First-principles data

Compound & Method & Remark & Shortest interatomic distance to Rh at the equilibrium adsorption site (lowest in energy) [angstrom] & Vertical adatom height in the most favourable adsorption site, referenced to the clean surface's outermost atom [angstrom] & Bader charge at the most stable site [e] & Size of the adatom's Hirshfeld spin moment at its lowest-energy binding site [μB] \\
\hline
Fe/Rh(100) (single adatom) & r2SCAN+rVV10 & the program warned about an electronic state & 2.44 & 1.54 & 0.58 & 3.58 \\